First-principles data

## Si4O5N2/Si(001) interface, Si dangling bond (backed by three Si, a model of the Pb1 centre) with added NH2 near the interface, 1.1 Å into the Si from interface 2
HSE06 results
remark: one site in one model
total spin magnetic moment (q = 0): 0.00 μB

## As_Se defect in a free-standing 1T-PtSe2 monolayer
HSE06 results
remark: such sites, shapes and spins missed their lab check
net spin magnetic moment (q = +1): 0.0 μB
shortest As–Pt interatomic distance at charge +1: 2.38 Å
Bader partial charge on the As atom, cell charge +1: 0.55 e
net spin magnetic moment (q = 0): 1 μB
shortest As–Pt interatomic distance at charge 0: 2.43 Å
Bader partial charge on the As atom, cell charge 0: 0.43 e

## single C atom on a freestanding h-BN monolayer with one B vacancy, at the transition state for passing through
RPBE-D3(0) on r2SCAN+rVV10 geometries results
net magnetic moment: 1 μB

## one N atom on free-standing graphene with a six-atom hole (one ring) whose 6 rim atoms are replaced by N, where it lands
HSE06-D3(BJ) on r2SCAN+rVV10 geometries results
net magnetic moment: 1 μB